## Br2Cl4K2Ti [Imm2]
DFT-PBEsol results
lowest optical phonon at the zone centre (negative if imaginary): -27.62 cm⁻¹